wurtzite Al0.67Sc0.33N(0001) thin-film capacitor with its top and bottom Mo(110) electrodes shorted together, 8 cation planes thick, ordered alloy with zigzag chains of the rarer cation, bcc Mo strained to fit the film, single domain, with 1/3 F added for each outermost cation at its top interface, polarized away from the top interface, at the interface that the polarization points away from; r2SCAN+rVV10 (remark: not checked against measurements; an interface reacted); areal density of contacts from the film's Sc to the electrode's Mo: 14.5 per nm²; shortest length of contacts from the film's Sc to the electrode's Mo: 2.86 Å; mean length of contacts from the film's Sc to the electrode's Mo: 3.25 Å